hybrid DFT (HSE06) gives a substitutional Re impurity at the Hf site (Re_Hf) in baddeleyite-type hafnium(IV) oxide (total magnetic moment 1 μB for q = -2 and 0 μB for q = -3, metastable configuration at q = -2) (remark: one charge is never the lowest (negative U); such energies were too low in their lab check) a vertical optical ionization energy, electron to the conduction band, initial charge state -3 of 1.74 eV.

DD-r²SCAN gives the Al-vacancy pair (Al_Ga–V_O) in InGaZnO4 (indium gallium zinc oxide) in P2/m, #10 (with an ordered cation distribution, O site with local environment 1 Ga + 3 In, mean neighbour distance 2.15 Å, net spin moment 1 μB when the charge is +1 and 0 μB when it is 0, in a metastable geometry when it is 0) (remark: one charge is never the lowest (negative U); the pair isn't bound at some charges; such values missed their lab check) a vertical optical ionization energy, electron to the conduction band, initial charge state 0 of 1.63 eV and a vertical emission energy for recombination of a valence band hole with the defect in charge state 0 of 2.45 eV.

DFT (r2SCAN) predicts that Re on Si's site in beta-Si3N4 in P63/m (net spin 0 μB at charge -1 and 1 μB at charge -2, in a metastable form at charge -2) (remark: one charge is never the lowest (negative U); such energies were too low in their lab check) has a vertical optical ionization energy, electron to the conduction band, initial charge state -2 of 1.63 eV and a vertical emission energy for recombination of a valence band hole with the defect in charge state -2 of 3.35 eV.

DFT (r2SCAN) gives the Si-vacancy pair (Si_Ga–V_N) in hexagonal gallium mononitride (overall spin moment 1 μB when the defect charge is +1, 0 μB when it is 0) (remark: a lower electronic state was found; the pair isn't bound at some charges; such energies were too low in their lab check) a vertical optical ionization energy, electron to the conduction band, initial charge state 0 of 1.01 eV and a vertical emission energy for recombination of a valence band hole with the defect in charge state 0 of 1.35 eV.

HISS gives a Co interstitial defect (Co_i) in alpha-aluminum(III) oxide (overall spin moment 0 μB when the defect charge is -1, 1 μB when it is -2) (remark: a lower electronic state was found; such values missed their lab check) a vertical optical ionization energy, electron to the conduction band, initial charge state -2 of 4.15 eV and a vertical emission energy for recombination of a valence band hole with the defect in charge state -2 of 5.29 eV.

DD-r²SCAN predicts that a C interstitial defect (C_i) in β-gallium sesquioxide (overall spin moment 1 μB when the defect charge is -1, 0 μB when it is -2) (remark: such values missed their lab check) has a vertical optical ionization energy, electron to the conduction band, initial charge state -2 of 2.26 eV.

HISS predicts that Ge on Zr's site in monoclinic ZrO2 in P21/c (net spin 0 μB at charge 0 and 1 μB at charge -1) (remark: one charge is never the lowest (negative U); such values missed their lab check) has a vertical optical ionization energy, electron to the conduction band, initial charge state -1 of 3.72 eV.

HISS gives a C self-interstitial (C_i) in 4H-carborundum in P6_3mc, #186 (overall spin moment 1 μB when the defect charge is -1, 0 μB when it is -2) (remark: such values missed their lab check) a vertical optical ionization energy, electron to the conduction band, initial charge state -2 of 1.10 eV, a vertical emission energy for recombination of a valence band hole with the defect in charge state -2 of 2.58 eV and an optical ionization energy (vertical) for hole detrapping from charge -1 of 3.64 eV.

HISS gives the S-N pair (S_Si–N_i) in diamond cubic elemental silicon in Fd-3m, #227 (overall spin moment 0 μB when the defect charge is +1, 1 μB when it is 0) (remark: depends on the cell's size; such values missed their lab check) a vertical optical ionization energy, electron to the conduction band, initial charge state 0 of 0.06 eV, a vertical emission energy for recombination of a valence band hole with the defect in charge state 0 of 1.37 eV and an optical ionization energy (vertical) for hole detrapping from charge +1 of 1.42 eV.

DFT (r2SCAN) gives a substitutional Mo impurity at the In site (Mo_In) in cubic diindium trioxide (on In bonded to 6 O at 2.19 Å on average, magnetization 0 μB per cell at charge +3 and 1 μB per cell at charge +2) (remark: such energies were too low in their lab check) a vertical optical ionization energy, electron to the conduction band, initial charge state +2 of 1.36 eV.